DFT results

Compound & Symmetry & Case & Method & Remark & Result & measured \\
\hline
MoReSe4 & Cm & on the lattice of MoReTe4 & PBE & - & N(E) within ~0.2 eV of E$_{F}$ 0.529 states/eV per atom; maximum local spin moment 0.000 Bohr magnetons & - \\
orthorhombic HfZrW$_{2}$P$_{4}$ & Pmm2, No. 25 & (010) plane strained biaxially by -1.5% & PBE & doubtful & N(E) within ~0.2 eV of E$_{F}$ 0.133 states/eV per atom & - \\
monoclinic VTi$_{3}$Si$_{4}$ & Pm, No. 6 & cell parameters taken from HfTi$_{3}$Si$_{4}$ & PBEsol & - & N(E) within ~0.2 eV of E$_{F}$ 0.595 states/eV per atom & - \\
L12 CoPd$_{3}$ & - & - & PBE & - & N(E) within ~0.2 eV of E$_{F}$ 1.516 states/eV per atom; Fermi-surface average of v$_{F}$ 2.545 10⁵ m/s; spin polarization ratio near the Fermi energy -64.77 %; maximum local spin moment 1.999 Bohr magnetons & CoPd3 (phase not stated): ordered moment = 2 μB (for Co, neutron diffraction) \\
orthorhombic AlB$_{3}$As$_{4}$ & Pmm2, No. 25 & under 1 GPa & SCAN & doubtful & N(E) within ~0.2 eV of E$_{F}$ 0.053 states/eV per atom & - \\
rhombohedral CuIn & R$\bar{3}$m, No. 166 & under 15 GPa & PBE & - & N(E) within ~0.2 eV of E$_{F}$ 0.338 states/eV per atom; Fermi-surface average of v$_{F}$ 11.92 10⁵ m/s & - \\
trigonal HfNb$_{2}$CN$_{2}$ & P$\bar{3}$m1, No. 164 & - & PBEsol & - & N(E) within ~0.2 eV of E$_{F}$ 0.360 states/eV per atom & - \\
tetragonal Mn$_{6}$Ga$_{2}$CN & P4/mmm, No. 123 & - & PBEsol & - & N(E) within ~0.2 eV of E$_{F}$ 0.759 states/eV per atom; spin polarization ratio near the Fermi energy -34.38 %; maximum local spin moment 1.169 Bohr magnetons & - \\
tetragonal HfTiN$_{2}$ & P4/mmm, No. 123 & under +2.4% shear between [100] and [001] & PBE & - & N(E) within ~0.2 eV of E$_{F}$ 0.418 states/eV per atom; Fermi-surface average of v$_{F}$ 7.230 10⁵ m/s; strain energy E$_{s}$ 2.628 meV atom⁻¹; σ$_{shear}$ 3.240 GPa & - \\
epsilon-Cu$_{3}$Sn & Pmmn, No. 59 & (001) plane strained biaxially by -0.75% & LDA & - & N(E) within ~0.2 eV of E$_{F}$ 0.256 states/eV per atom; strain energy E$_{s}$ 0.900 meV atom⁻¹; average in-plane stress (σ$_{xx}$ + σ$_{yy}$)/2 (tensile > 0) -1.201 GPa & - \\
monoclinic AgIn & C2/m, No. 12 & (001) plane strained biaxially by -2.4% & LDA & - & N(E) within ~0.2 eV of E$_{F}$ 0.303 states/eV per atom; Fermi-surface average of v$_{F}$ 12.33 10⁵ m/s & - \\
AgInSe2 & R-3m & - & optB88-vdW & - & N(E) within ~0.2 eV of E$_{F}$ 0.381 states/eV per atom; Fermi-surface average of v$_{F}$ 4.178 10⁵ m/s & - \\
Fe6Ga2C & P4/mmm & - & WC & - & N(E) within ~0.2 eV of E$_{F}$ 0.713 states/eV per atom; spin polarization ratio near the Fermi energy -69.54 %; maximum local spin moment 2.093 Bohr magnetons & - \\
orthorhombic CaSbBr & Fmmm, No. 69 & - & revPBE+D3(BJ) & - & N(E) within ~0.2 eV of E$_{F}$ 0.182 states/eV per atom & - \\
rhombohedral Au$_{2}$PCl & R3m, No. 160 & - & PBE & - & N(E) within ~0.2 eV of E$_{F}$ 0.323 states/eV per atom; Fermi-surface average of v$_{F}$ 5.294 10⁵ m/s & - \\
trigonal Ni$_{2}$Al$_{3}$ & P$\bar{3}$m1, No. 164 & cell parameters taken from Pt$_{2}$Al$_{3}$ & r2SCAN & - & N(E) within ~0.2 eV of E$_{F}$ 0.269 states/eV per atom & - \\
La2FeTiS6 & Fm-3m & at 1.5 GPa & PBEsol & doubtful & N(E) within ~0.2 eV of E$_{F}$ 0.235 states/eV per atom & - \\
tetragonal SrPbNb$_{2}$O$_{6}$ & P4/mmm, No. 123 & uniaxial strain ε = +2% along [001] & WC & - & N(E) within ~0.2 eV of E$_{F}$ 0.328 states/eV per atom & - \\
trigonal Sn$_{3}$Si & P3m1, No. 156 & -2.25% axial strain along [0001] at fixed cross-section & PBEsol & - & N(E) within ~0.2 eV of E$_{F}$ 0.092 states/eV per atom; strain energy E$_{s}$ 5.416 meV atom⁻¹; σ (uniaxial, tension positive) -2.560 GPa & - \\
CuAsTe2 & P-4m2 & - & PBEsol & - & N(E) within ~0.2 eV of E$_{F}$ 0.268 states/eV per atom; Fermi-surface average of v$_{F}$ 4.077 10⁵ m/s & - \\
orthorhombic TiNbCu$_{2}$ & Pmm2, No. 25 & - & WC & - & N(E) within ~0.2 eV of E$_{F}$ 0.729 states/eV per atom; Fermi-surface average of v$_{F}$ 3.773 10⁵ m/s & - \\
tetragonal Sr$_{2}$RuNbO$_{6}$ & P4/mmm, No. 123 & +2% axial strain along [001] at fixed cross-section & PBE & - & N(E) within ~0.2 eV of E$_{F}$ 0.293 states/eV per atom; spin polarization ratio near the Fermi energy -16.37 %; maximum local spin moment 0.519 Bohr magnetons & - \\
cubic BeCo$_{2}$Ge & Fm$\bar{3}$m, No. 225 & - & SCAN & - & N(E) within ~0.2 eV of E$_{F}$ 0.423 states/eV per atom; Fermi-surface average of v$_{F}$ 2.925 10⁵ m/s & - \\
tetragonal BaCuGaP$_{2}$ & I$\bar{4}$m2, No. 119 & +1% axial strain along [100] at fixed cross-section & PBE & doubtful & N(E) within ~0.2 eV of E$_{F}$ 0.105 states/eV per atom & - \\
orthorhombic ZrTiSi$_{2}$ & Pmc2$_{1}$, No. 26 & uniaxial strain ε = +2% along [100] & LDA & - & N(E) within ~0.2 eV of E$_{F}$ 0.282 states/eV per atom; strain energy E$_{s}$ 3.887 meV atom⁻¹; σ (uniaxial, tension positive) 4.135 GPa & - \\
rhombohedral PtTe & R$\bar{3}$m, No. 166 & uniaxial strain ε = +2% along [1$\bar{1}$00] & LDA & - & N(E) within ~0.2 eV of E$_{F}$ 0.493 states/eV per atom; Fermi-surface average of v$_{F}$ 7.778 10⁵ m/s; strain energy E$_{s}$ 2.319 meV atom⁻¹; σ (uniaxial, tension positive) 1.631 GPa & - \\
hexagonal Zr$_{3}$O & P6$_{3}$22, No. 182 & uniaxial strain ε = -1.5% along [11$\bar{2}$0] & PBEsol & - & N(E) within ~0.2 eV of E$_{F}$ 0.705 states/eV per atom; strain energy E$_{s}$ 1.776 meV atom⁻¹; σ (uniaxial, tension positive) -2.047 GPa & - \\
hcp Cu & - & +3% (11$\bar{2}$0) biaxial strain, out-of-plane dimension fixed & PBEsol & - & N(E) within ~0.2 eV of E$_{F}$ 0.333 states/eV per atom; Fermi-surface average of v$_{F}$ 9.589 10⁵ m/s & - \\
orthorhombic Ag$_{3}$CuIn$_{4}$ & Pmm2, No. 25 & +1.5% (001) biaxial strain, out-of-plane dimension fixed & r2SCAN & - & N(E) within ~0.2 eV of E$_{F}$ 0.339 states/eV per atom; strain energy E$_{s}$ 4.234 meV atom⁻¹; average in-plane stress (σ$_{xx}$ + σ$_{yy}$)/2 (tensile > 0) 2.240 GPa & - \\
tetragonal Ce$_{2}$GaSb$_{4}$As & I4mm, No. 107 & -3.6% (001) biaxial strain, out-of-plane dimension fixed & PBEsol & doubtful & N(E) within ~0.2 eV of E$_{F}$ 0.819 states/eV per atom & - \\
rutile VO$_{2}$ & P4$_{2}$/mnm, No. 136 & - & PBE & - & N(E) within ~0.2 eV of E$_{F}$ 0.512 states/eV per atom; spin polarization ratio near the Fermi energy 96.57 %; maximum local spin moment 0.839 Bohr magnetons & - \\
tetragonal ZrTiN$_{2}$ & P4/mmm, No. 123 & uniaxial strain ε = +1% along [001] & PBE & - & N(E) within ~0.2 eV of E$_{F}$ 0.436 states/eV per atom; strain energy E$_{s}$ 1.429 meV atom⁻¹; σ (uniaxial, tension positive) 4.423 GPa & - \\